DFT-r2SCAN gives Au5 Ca4 In1 in P4/mmm, No. 123 a D(E) averaged from about 0.2 eV below to about 0.2 eV above EF of 0.546 states/eV per atom. DFT-r2SCAN predicts that Pd2 Sc3 Zr1 in P4/mmm, No. 123 has a D(E) averaged from about 0.2 eV below to about 0.2 eV above EF of 0.873 states/eV per atom.